Simulation summary

| formula | system | functional | remark | quadrupole coupling C_Q of ⁶⁷Zn [MHz] |
|---|---|---|---|---|
| amorphous InGaZnO4 (cooled at 3 K/ps) | Zn atom (bonded to 4 O and 1 H; to 5 O without the defect; 1.76 Å from the defect) at an O vacancy holding one H (charge -1; as H on metal; the missing O was bonded to 1 In, 1 Ga and 1 Zn; nearest metals In at 1.7 Å, Ga at 1.8 Å, Zn at 2.1 Å, Zn at 2.8 Å and Ga at 3.1 Å) | LAK on r2SCAN geometries | such values missed their lab check; a learned potential made the glass; metals trap two of the electrons, and in HSE06 such forms are almost never as stable as charge +1 | 23.5 |